Computed values

| Compound | Space group | System | Functional | Remark | Result |
|---|---|---|---|---|---|
| γ-polytype InSe (R3m) where As occupies 2% of the Se sites, dopant density 3.4 × 10²⁰ cm⁻³ | - | bulk vdW solid, neutral dopant array, 3-fold In-coordinated site in the lower half of the layer (z), undoped-host lattice parameters from r2SCAN+rVV10, site point group 3m, SOC off | r2SCAN on r2SCAN+rVV10 geometries | not checked against measurements; another form is close in energy, and other methods may prefer it | host-core-aligned shift of the valence band maximum (VBM) with doping 0.094 eV; band-unfolding weight of the VBM state 91 %; percentage contribution of arsenic to the valence band maximum (VBM) 6.2 %; ΔE_C on doping (host-core aligned) 0.037 eV; retained spectral weight at the conduction band minimum (CBM) 99 %; percentage contribution of arsenic to the conduction band minimum (CBM) 0.8 % |
| HfZrO4 | Pc | Ta on Hf's site next to interstitial H, polar orthorhombic phase, Hf and Zr in alternate (001) planes, charge -2 | r²SCAN | such values missed their lab check, which had only other elements | initial-state Zr 3d core-level binding energy shift relative to the pristine crystal for an atom 2.7 Å from the defect center -0.12 eV; initial-state Zr 3d core-level binding energy shift relative to the pristine crystal for an atom 2.9 Å from the defect center -1.04 eV; initial-state Zr 3d core-level binding energy shift relative to the pristine crystal for an atom 3.8 Å from the defect center -0.43 eV; initial-state Zr 3d core-level binding energy shift relative to the pristine crystal for an atom 4.7 Å from the defect center -0.41 eV |
| fluorinated bixbyite In2O3(111), with 3.4 bridging F per nm² | - | recoil ejection of InF from the surface, kick along the outward normal to the group InF as a whole with ligands that it shared with its neighbours, which has 3 In-O, 2 In-F and 2 F-In bonds to the surface and whose In lies 1.50 Å below the highest atom, 1.78 nm² cell at 0 K | r2SCAN molecular dynamics | not checked against measurements | outward E_kin of InF3 after escape (estimate for 12.94 eV recoil) 0.09 eV; outward E_kin of InF3 after escape (estimate for 14.28 eV recoil) 2.22 eV |
| clean (0001) surface of β-Si3N4 | - | F atom (in F3W; bonded to W, and to Si of the surface) of the adsorbed product of the step WF5* → WF4* + F* (earlier: WF6 dissociates at its bond to F), adsorbed at a surface density of 0.67 × 10¹⁴ per cm² | PBEsol ΔSCF on r2SCAN+rVV10 geometries | its lab check passed, but had no case like this; the surface is metastable, as it has a lower form; the product may have lower forms | binding energy E_b of the fluorine 1s level with respect to the vacuum level of the surface without adsorbates (calibrated to one measured line) 692.14 eV |
| amorphous ZrO2/amorphous Al2O3 heterostructure | - | O atom (bonded to 3 Zr at 2.09 to 2.21 Å; 2.5 Å from the defect's centre; 2.7 Å into the amorphous ZrO2 from the interface) at an O vacancy (charge -2; 4.2 Å into the amorphous ZrO2 from the interface) in a stack | PBEsol ΔSCF on HSE06 geometries | atoms' shifts narrowly missed their lab check; one small model of the interface | core-level shift (CLS) of O 1s from its mean binding energy inside the pristine (defect-free) amorphous ZrO2 -0.52 eV; O 1s initial-state shift with respect to the average binding energy in the interior of the amorphous ZrO2 without the defect -0.38 eV; final-state relaxation component of the oxygen 1s photoemission shift from the average line inside the amorphous ZrO2 before the defect is introduced -0.14 eV |
| gallium mononitride | - | native nitrogen interstitial adjacent to a manganese dopant on a gallium site, charge +1, spin 2, about Cs symmetry, nucleus: Mn with 5 N at 1.83 to 2.03 Å, part of the defect and with the most spin | HSE | not checked against measurements; a state with opposed spins is lower; not HSE06's ground state | ⁵⁵Mn quadrupole coupling constant C_Q 50.0 MHz; η_EFG 0.15 |
| Zr diffusion in the Ru bulk | - | - | RPBE | the same calculation in r2SCAN missed its lab check | vacancy-mediated migration barrier of substitutional Zr on Ru sites, as an Zr–vacancy pair 2.16 eV |
| C on N's site near the interface of pseudomorphic Al0.25Ga0.75N on GaN(0001) | - | 3.6 Å into the Al0.25Ga0.75N from interface 1, the Ga face, (0001), of GaN against Al0.25Ga0.75N | TASK | one site in one model; shallow levels aren't counted | thermodynamically stable charge state for E_F at the GaN valence band maximum 0.00 e; equilibrium charge state with E_F at the conduction band edge of GaN -1 e |
| the reaction Sc(N(CH3)2)3* + H* → Sc(N(CH3)2)2* + HN(CH3)2* on Sc/Si-terminated ScSi(010) (axes c < a < b) | - | - | harmonic transition-state theory on rev-vdW-DF2 | this method missed its lab check on barriers; the saddle is only one stage's, and another may be higher; DFT didn't follow the whole path | log10 of the forward rate constant in site⁻¹ s⁻¹ at 200 °C and unit coverages -7.6; log10 of the forward rate constant in site⁻¹ s⁻¹ at 300 °C and unit coverages -4.0; log10 of the forward rate constant in site⁻¹ s⁻¹ at 400 °C and unit coverages -1.6; log10(k_rev/s⁻¹) at 300 °C, per site at unit coverages 7.0 |
| indium gallium oxide (amorphous, 2 In per 1 Ga) | - | O atom (bonded to 3 In; 3.95 Å from the defect) at an O vacancy (charge 0; the missing O was bonded to 2 In and 1 Ga; nearest metals Ga at 1.6 Å, In at 2.0 Å, In at 2.6 Å, In at 3.1 Å and In at 3.4 Å) | r²SCAN | such values missed their lab check; a learned potential made the glass | ¹⁷O quadrupole coupling C_Q (eQV_zz/h) 5.59 MHz; quadrupolar asymmetry 0.34 |
| adsorbed PH on Al/Ru-terminated RuAl(110) | - | - | rev-vdW-DF2 | - | smallest bond length between P of the adsorbate and Ru of the surface 2.31 Å; smallest bond length between P of the adsorbate and Al of the surface 2.55 Å; d_P–H of the adsorbed species 1.47 Å |
| Si(111), with one Br on each top Si atom | - | etch step (*Si)3SiBr + H2O(g) + H2O(g) → (*Si)3Si(OH) + HBr(g) + H2O(g) (H2O replacing Br, with a second H2O as the proton's relay), 1.15 nm² cell | RPBE//r2SCAN+rVV10 | not checked against measurements | E_coads (both molecules before reaction, negative when bound) -0.09 eV; reaction energy from separated reactants to separated products -0.11 eV; relative energy of the adsorbed product state (separated reactants = 0) -0.20 eV; energy required to desorb both gaseous products 0.09 eV |
| SiH3Cl* → SiH2Cl* + H* on Si-terminated IrSi(011) (b < a < c) with 5.1 F nm⁻² preadsorbed | - | supercell area of 1.57 nm² | rev-vdW-DF2 | this method missed its lab check on clean surfaces' barriers; any barrier to entering the layer is left out | saddle-point energy with respect to the gaseous reactant -0.52 eV |
| zinc-blende SiGe | - | vacant silicon site adjacent to a tin dopant on a germanium site, ordered phase of the alloy, minimum-energy defect configuration at each q | DD-r2SCAN | not checked against measurements | relaxation volume of the defect with charge -2, electron chemical potential at the VBM -11.9 Å3; relaxation volume ΔV_rel of the -2 charge state, Fermi energy at the conduction band edge -6.6 Å3; formation energy shift per percent of tensile biaxial (001) strain, q = -2, at E_F = E_V 83 meV/%; strain derivative of the defect formation energy for uniaxial stress along [110] (tensile strain positive), charge state -2, E_F at the VBM, minimum over defect orientations -40 meV/%; max ∂E_form/∂ε for [110] uniaxial stress, tension positive, maximum taken over orientations, charge state q = -2, ε_F = VBM 120 meV/% |
| first intermediate in the aqueous cleavage of the Si-Ge bond of Si(GeH3)3-GeH3 (a cluster model of SiGe) by F⁻ with NH4⁺ | - | 3 further explicit waters, etchant at 1 mol/L, its parts already together, associative path; at this point: adduct | B3LYP-D4/C-PCM | - | distance between the central Si and the leaving Ge 2.396 Å; interatomic distance between Si and F in the new bond 1.867 Å; angle between the newly formed bond and the leaving-group bond 91 degrees |
| BP (F-43m) with a substitutional tin concentration of 1.3×10²¹ cm⁻³ (3.12% of the boron sublattice) | - | neutral dopants arranged periodically, fixed undoped r2SCAN cell, without spin-orbit interaction | HSE06 on r2SCAN geometries | not checked against measurements | height of the Fermi level above the conduction band bottom 0.275 eV |